DFT results

Crystal	Symmetry	Method	Colour CIELAB (L*)	Colour CIELAB (a*)	Colour CIELAB (b*)	Colour CIELAB (C*)
Y8Ge3Te4Se	No. 166	r2SCAN+rVV10	65	2	3	3